In3Mg (space group I4/mmm) by HISS (remark: without LO-TO splitting) -> ω_max(Γ) 166 cm⁻¹
CsSnI3 (space group I4/mcm) by HSE06 hybrid DFT (remark: without LO-TO splitting) -> ω_max(Γ) 112 cm⁻¹